DFT results

According to r²SCAN+rVV10, CsLi2TeI [I4mm] has an electron mass (in the ab plane) of 0.42 m_e and an electron mass (along c) of 0.51 m_e. According to r2SCAN, CdKNaO₂ [C2/c] has an electron mass (at 18° from the normal to the bc plane) of 0.36 m_e, an electron mass (along b) of 0.37 m_e and an electron mass (at 18° from c) of 0.40 m_e. According to r²SCAN+rVV10, CsI₆NbRb [C2] has an electron mass (along b) of 1.6 m_e, an electron mass (at 12° from [101]) of 2.4 m_e and an electron mass (along [10−1]) of 3.2 m_e. At the r²SCAN+rVV10 level, AuPSr₂ [R3m] shows an electron mass (in the ab plane) of 0.34 m_e and an electron mass (along c) of 0.80 m_e. According to r²SCAN+rVV10, BN [P6̄m2] has an electron mass (in the ab plane) of 0.52 m_e and an electron mass (along c) of 4.3 m_e. According to r2SCAN, Na₂O₄S [Pnma] has an electron mass (along c) of 0.52 m_e, an electron mass (along a) of 0.53 m_e and an electron mass (along b) of 0.55 m_e. At the r2SCAN level, O₆Sr₃W [P2₁/c] shows an electron mass (along b) of 0.84 m_e, an electron mass (at 9° from a) of 1.0 m_e and an electron mass (at 9° from the normal to the ab plane) of 1.8 m_e. According to r²SCAN+rVV10, ordered Hg₀.₅Zn₀.₅Se [Pna2₁] has an electron mass (along c) of 0.061 m_e, an electron mass (along b) of 0.062 m_e and an electron mass (along a) of 0.066 m_e. At the r2SCAN level, SrBiGaO4 [Cmcm] shows an electron mass (along b) of 0.56 m_e, an electron mass (along c) of 0.64 m_e and an electron mass (along a) of 1.7 m_e. According to r²SCAN+U+rVV10, BrCl₃CrRb₂ [Aea2] has an electron mass (along a) of 1.4 m_e, an electron mass (along b) of 1.9 m_e and an electron mass (along c) of 5.7 m_e. At the r2SCAN level, AuTaF6 [R-3] shows an electron mass (in the ab plane) of 1.0 m_e and an electron mass (along c) of 0.74 m_e. According to r²SCAN+U, BaF₆W [C2/m] has an electron mass (at 2° from the normal to the ab plane) of 40 m_e and an electron mass (along b) of 47 m_e. At the r²SCAN+U level, Cr₂O₁₅P₅ [P2/c] shows an electron mass (at 27° from [101]) of 6.0 m_e and an electron mass (along b) of 7.6 m_e. At the r2SCAN level, AuGaO₂ [R3̄m] shows an electron mass (in the ab plane) of 0.52 m_e and an electron mass (along c) of 0.28 m_e. According to r2SCAN, AlS₇TiY₃ [P6₃] has an electron mass (along c) of 0.34 m_e. At the r2SCAN level, ErTmW2N6 [C2/c] shows an electron mass (at 20° from c) of 1.2 m_e, an electron mass (along b) of 1.7 m_e and an electron mass (at 20° from the normal to the bc plane) of 3.4 m_e.